Crystal & System & Method & Remark & Result \\
\hline
zinc-blende carborundum & Co$_{Si}$ defect, neutral, 1 unpaired electron & r2SCAN + T-matrix and Boltzmann transport & this method missed its lab check; leaves out scattering by the defect's spin or reorientation; rough, as its spin state depends on the k-points; rough, as a distortion around the defect is nearly unstable & lattice thermal conductivity at 300 K (1e17 defects/cm³) 472 W/(m K); lattice thermal conductivity at 300 K (1e18 defects/cm³) 403 W/(m K); lattice thermal conductivity at 300 K (1e19 defects/cm³) 254 W/(m K); lattice thermal conductivity at 300 K (1e20 defects/cm³) 87.6 W/(m K) \\
bare MgO(100) & ordered monolayer of the phosphonic acid C6H7O3P (R-PO(OH)2 → RPO3H* + H*, R = phenyl, H* on a surface anion) & BEEF-vdW on rev-vdW-DF2 geometries & not checked against measurements; a small difference, which magnifies errors; at one density or more, protons moved, so the layer isn't quite the equation's product; at one density or more, the molecules pull a cation off the surface, and may etch it & reaction energy per added molecule (on going from 3.25 to 3.79 per nm², negative if favourable) -4.2 eV; reaction energy per added molecule (on going from 3.79 to 4.55 per nm², negative if favourable) -1.7 eV \\
ScF3(100) at its fivefold site & reaction ScI* + F* + HI(g) → ScI2* + HF(g) at a top Sc atom (originally bonded to 5 F), 1.62 nm² cell & HSE06-D3(BJ)//r2SCAN+rVV10 & not checked against measurements; a state may be metastable; includes a rearrangement of the surface & reaction energy of the ligand's uptake 0.05 eV \\
C-type yttrium sesquioxide & phosphorus interstitial migration, path: the lowest for long-range travel, charge -1 & PBEsol & a rival form or path lies close; not checked against measurements & migration volume (positive if pressure raises the barrier) 3.8 Å³; slope of the migration barrier with tensile biaxial strain in the (001) plane (minimum over orientations) -118 meV/%; slope of the migration barrier with tensile biaxial strain in the (001) plane (maximum over orientations) 12 meV/%; slope of the migration barrier with tensile strain under uniaxial stress along [110] (minimum over orientations) -107 meV/%; slope of the migration barrier with tensile strain under uniaxial stress along [110] (maximum over orientations) 72 meV/% \\